Crystal & Symmetry & Case & Method & Energy relative to the unstrained cell [meV/atom] & Mean in-plane stress, positive in tension [GPa] \\
\hline
SnSi$_3$Ge$_4$ & #38 & +2.4% biaxial strain parallel to (001) & PBEsol & 9.512 & 2.748 \\